First-principles data

[LAK] tetragonal CsLiCdSe₂ in No. 119: E_f = -1.23 eV atom⁻¹
[r²SCAN] tetragonal ordered SrS₀.₅Se₀.₅ in No. 123: a-axis length = 4.360 Å, lattice constant c = 6.166 Å, theoretical density = 4.055 g/cm^3, mean nearest-neighbour distance = 3.083 Å, distance from sulfur to the closest atom in its first coordination shell = 3.083 Å, longest S–X distance (X = first-shell neighbor) = 3.083 Å
[HSE06+D3(BJ)] monoclinic HfSe₃ in No. 11, shear strain of +1.5% between the [100] and [010] directions: min. optical phonon freq. at Γ (imag. as negative) = 51.59 cm-1
[LDA] RbNa2As in R-3m (remark: without LO-TO splitting): ω_max(Γ) = 192 cm-1